DFT results

Task: estimate the B2GP-PLYP-D3(BJ)//ωB97X-D3(BJ) result for the gas-phase dissociative electron attachment e⁻ + V(NEtMe)2 → V(NEtMe) + NEtMe⁻ (remark: not checked against measurements).
Answer: 0 K thermochemical threshold energy 2.76 eV

Task: estimate the B2GP-PLYP-D3(BJ)//ωB97X-D3(BJ) result for the gas-phase dissociative electron attachment e⁻ + AsO2Br → AsOBr⁻ + O (remark: not checked against measurements).
Answer: 0 K thermochemical threshold energy 1.05 eV

Q: What does B2GP-PLYP-D3(BJ)//ωB97X-D3(BJ) give for the gas-phase ion-pair formation e⁻ + Ta(SH) → Ta⁺ + SH⁻ + e⁻ (remark: not checked against measurements; a ground state's spin is unsure; spin-contaminated; an atom's spin-orbit lowering may be too small)?
A: The 0 K thermochemical threshold energy is 8.72 eV.

Task: estimate the B2GP-PLYP-D3(BJ)//ωB97X-D3(BJ) result for the gas-phase dissociative electron attachment e⁻ + ZnEt(NEt2) → Zn(NEt2)⁻ + C2H5 (remark: not checked against measurements).
Answer: 0 K thermochemical threshold energy 1.69 eV

Q: What does CCSD(T)//ωB97X-D3(BJ) give for F⁻ formation from gaseous GaF(OH) by electron-induced ion-pair dissociation, leaving Ga(OH)⁺ (remark: not checked against measurements)?
A: The 0 K thermochemical threshold energy is 9.51 eV.

Task: estimate the ωB97M-V//ωB97X-D3(BJ) result for dissociative electron attachment to gas-phase CF3CH2CHF2 yielding F⁻ and CHF2CH2CF2 (parent molecule: 1,1,1,3,3-pentafluoropropane) (remark: not checked against measurements).
Answer: 0 K thermochemical threshold energy 2.09 eV

Q: What does PBE0-D3(BJ)//ωB97X-D3(BJ) give for the gas-phase ion-pair formation e⁻ + Ru(C4H6)(CO) → Ru(C4H6)⁻ + CO⁺ + e⁻ (ligand: butadiene) (remark: not checked against measurements)?
A: The 0 K thermochemical threshold energy is 16.03 eV.

Q: What does B2GP-PLYP-D3(BJ)//ωB97X-D3(BJ) give for the gas-phase dissociative ionization e⁻ + SiF3(SMe) → SiF2(SMe) + F⁺ + 2 e⁻ (remark: not checked against measurements)?
A: The 0 K thermochemical threshold energy is 24.16 eV.

Task: estimate the PBE0-D3(BJ)//ωB97X-D3(BJ) result for the gas-phase dissociative ionization e⁻ + EtC≡CEt → CH3CH2CC⁺ (rearranged) + C2H5 + 2 e⁻ (parent molecule: 3-hexyne).
Answer: 0 K thermochemical threshold energy 13.08 eV

Task: estimate the CCSD(T)//ωB97X-D3(BJ) result for the reaction B(SiCl3)Cl2(g) + e⁻ → B(SiCl3)Cl⁻(g) + Cl(g) (remark: not checked against measurements; a ground state's spin is unsure).
Answer: 0 K thermochemical threshold energy 3.26 eV

Task: estimate the PBE0-D3(BJ)//ωB97X-D3(BJ) result for the Mo(OAc)2 + rearranged OAc⁺ + 2e⁻ channel in the electron ionization of gas-phase Mo(OAc)3 (remark: not checked against measurements).
Answer: 0 K thermochemical threshold energy 11.84 eV

Q: What does r2SCAN-D4//ωB97X-D3(BJ) give for the gas-phase dissociative ionization e⁻ + InH2Br → InHBr⁺ + H + 2 e⁻ (remark: not checked against measurements)?
A: The 0 K thermochemical threshold energy is 10.14 eV.

Task: estimate the B2GP-PLYP-D3(BJ)//ωB97X-D3(BJ) result for the gas-phase DI channel e⁻ + SiHF2Br → 2e⁻ + SiHFBr⁺ + F (remark: not checked against measurements).
Answer: 0 K thermochemical threshold energy 14.58 eV

Task: estimate the PBE0-D3(BJ)//ωB97X-D3(BJ) result for the process GeH2(OH2)(g) + e⁻ → GeH(OH2)(g) + H⁺(g) + 2e⁻ (remark: not checked against measurements).
Answer: 0 K thermochemical threshold energy 16.51 eV

Q: What does r2SCAN-D4//ωB97X-D3(BJ) give for the gas-phase dissociative electron attachment e⁻ + BMe2(NEtMe) → BMe2⁻ + NEtMe (remark: not checked against measurements)?
A: The 0 K thermochemical threshold energy is 5.00 eV.

Task: estimate the ωB97M-V//ωB97X-D3(BJ) result for the gas-phase ion-pair formation e⁻ + SeCl(SMe) → Se(SMe)⁺ + Cl⁻ + e⁻ (remark: not checked against measurements).
Answer: 0 K thermochemical threshold energy 7.29 eV

Q: What does ωB97M-V//ωB97X-D3(BJ) give for the gas-phase ion-pair formation e⁻ + GeMe(OH)3 → GeMe(OH)2⁺ + OH⁻ + e⁻ (remark: not checked against measurements)?
A: The 0 K thermochemical threshold energy is 9.74 eV.

Q: What does CCSD(T)//ωB97X-D3(BJ) give for the gas-phase dissociative electron attachment e⁻ + SiMe(OMe) → SiMe + OCH3⁻ (remark: not checked against measurements)?
A: The 0 K thermochemical threshold energy is 3.22 eV.

Q: What does r2SCAN-D4//ωB97X-D3(BJ) give for the gas-phase dissociative electron attachment e⁻ + AcOnBu → CH3CH2CH2CH2OCO⁻ + CH3 (parent molecule: butyl acetate) (remark: not checked against measurements)?
A: The 0 K thermochemical threshold energy is 2.51 eV.

Q: What does B2GP-PLYP-D3(BJ)//ωB97X-D3(BJ) give for the gas-phase ion-pair formation e⁻ + Ir(Me-amd)(C2H4)2 → Ir(Me-amd)(C2H4)⁻ + C2H4⁺ + e⁻ (Me-amd: N,N'-dimethylacetamidinato) (remark: not checked against measurements)?
A: The 0 K thermochemical threshold energy is 11.69 eV.

Task: estimate the B2GP-PLYP-D3(BJ)//ωB97X-D3(BJ) result for the gas-phase dissociative ionization e⁻ + C2H5F → C2H5⁺ + F + 2 e⁻ (parent molecule: fluoroethane) (remark: this method's mean absolute error is over its lab check's limit).
Answer: 0 K thermochemical threshold energy 12.81 eV

Q: What does B2GP-PLYP-D3(BJ)//ωB97X-D3(BJ) give for electron-attachment-induced SH loss from gas-phase Nb(SH)3 giving Nb(SH)2⁻ (remark: not checked against measurements; a ground state's spin is unsure; the neutral has a lower form)?
A: The 0 K thermochemical threshold energy is 2.22 eV.

Q: What does r2SCAN-D4//ωB97X-D3(BJ) give for the gas-phase DI channel e⁻ + ReO3Br → 2e⁻ + ReO3⁺ + Br (remark: not checked against measurements)?
A: The 0 K thermochemical threshold energy is 14.28 eV.

Q: What does B2GP-PLYP-D3(BJ)//ωB97X-D3(BJ) give for the gas-phase dissociative ionization e⁻ + AlF3(NHMe2) → AlF2(NHMe2) + F⁺ + 2 e⁻ (remark: not checked against measurements)?
A: The 0 K thermochemical threshold energy is 24.53 eV.

Q: What does r2SCAN-D4//ωB97X-D3(BJ) give for electron attachment to an isolated PH(NH2) molecule with dissociation into neutral PH and the NH2⁻ anion (remark: not checked against measurements; a structure keeps a stray imaginary mode)?
A: The 0 K thermochemical threshold energy is 2.64 eV.

Task: estimate the B2GP-PLYP-D3(BJ)//ωB97X-D3(BJ) result for the gas-phase dissociative electron attachment e⁻ + Rh(allyl)(CO) → Rh(allyl)⁻ + CO (remark: not checked against measurements).
Answer: 0 K thermochemical threshold energy 1.89 eV

Q: What does r2SCAN-D4//ωB97X-D3(BJ) give for the gas-phase dissociative ionization e⁻ + SiMe3(dmp) → SiMe3⁺ + dmp + 2 e⁻ (dmp: 3-dimethylaminopropyl) (remark: not checked against measurements)?
A: The 0 K thermochemical threshold energy is 9.76 eV.

Task: estimate the B2GP-PLYP-D3(BJ)//ωB97X-D3(BJ) result for Cl⁻ formation from gaseous SiFClI by electron-induced ion-pair dissociation, leaving SiFI⁺ (remark: not checked against measurements).
Answer: 0 K thermochemical threshold energy 8.67 eV

Q: What does ωB97M-V//ωB97X-D3(BJ) give for the gas-phase dissociative electron attachment e⁻ + ZnCl(OEt) → ZnCl + OEt⁻ (remark: not checked against measurements)?
A: The 0 K thermochemical threshold energy is 1.91 eV.

Q: What does PBE0-D3(BJ)//ωB97X-D3(BJ) give for the gas-phase dissociative ionization e⁻ + ZrCl(NMe2)2 → Zr(NMe2)2 + Cl⁺ + 2 e⁻ (remark: not checked against measurements; a ground state's spin is unsure)?
A: The 0 K thermochemical threshold energy is 18.43 eV.

Q: What does B2GP-PLYP-D3(BJ)//ωB97X-D3(BJ) give for the gas-phase dissociative electron attachment e⁻ + TiMeF3 → TiF3⁻ + CH3 (remark: not checked against measurements)?
A: The 0 K thermochemical threshold energy is 1.51 eV.

Q: What does B2GP-PLYP-D3(BJ)//ωB97X-D3(BJ) give for the gas-phase dissociative ionization e⁻ + SiH(NsBu2) → SiH + NsBu2⁺ (rearranged) + 2 e⁻ (remark: not checked against measurements)?
A: The 0 K thermochemical threshold energy is 8.48 eV.